formula, symmetry, method, Pugh ratio (K/G), longitudinal acoustic velocity [km/s], transverse acoustic velocity [km/s], average sound velocity [km/s], Debye temperature θD [K], theoretical minimum κL [W m⁻¹ K⁻¹]
monoclinic AgSnTeO6, C2/c, r²SCAN, 2.29, 4.88, 2.57, 2.87, 364, 1.0